Calculated properties

Calculations on palladium incorporated on the zirconium sublattice in ZrTe<sub>5</sub> (Cmcm) (sublattice concentration 1/6) with rVV10 yield a calculated highest occupied to lowest unoccupied eigenvalue gap of 0.000 eV.
With DFT (r2SCAN), we obtain for neutral copper in an interstitial position in Cd<sub>3</sub>HgZn<sub>2</sub>Te<sub>6</sub> (P3m1) (calculated in a cell of 36 atoms) a calculated highest occupied to lowest unoccupied eigenvalue gap of 0.000 eV.
With DFT (PBEsol), we obtain for boron incorporated on the gallium sublattice (next to 4 As) in In<sub>3</sub>Ga<sub>2</sub>P<sub>2</sub>As<sub>3</sub> (Imm2) (sublattice concentration 1/6) a calculated highest occupied to lowest unoccupied eigenvalue gap of 0.188 eV.
Calculations on Pb at the Sn position (Pb_Sn) in stannite-type Cu₂HgSnTe₄ (1 in 4) with DFT (PBEsol) yield a calculated highest occupied to lowest unoccupied eigenvalue gap of 0.000 eV.
With hybrid DFT (HSE06), we obtain for Hg<sub>5</sub>ZnTe<sub>6</sub> (Pmm2) a calculated highest occupied to lowest unoccupied eigenvalue gap of 0.185 eV.
With HSEsol, we obtain for Zr substituting for Sc in LiSc2RuO6 (P21/c) (1 in 8) (remark: not the ground state) a calculated highest occupied to lowest unoccupied eigenvalue gap of 1.103 eV, a net spin magnetization integrated over the cell of 11 μ_B and a largest single-site spin moment (m<sub>max</sub>) of 1.786 μ_B.
Calculations on gallium incorporated on the tin sublattice in RbSn<sub>2</sub>Cl<sub>5</sub> (I4/mcm) (25% Ga substitution) with hybrid DFT (HSE06) yield a calculated highest occupied to lowest unoccupied eigenvalue gap of 1.803 eV, a net spin magnetization integrated over the cell of 1 μ_B and a largest single-site spin moment (m<sub>max</sub>) of 0.411 μ_B.
Calculations on Se substituting for As (site 2 of 2) in In7As2Sb5 (P1) (1 in 4) with hybrid DFT (HSE06) yield a calculated highest occupied to lowest unoccupied eigenvalue gap of 0.000 eV.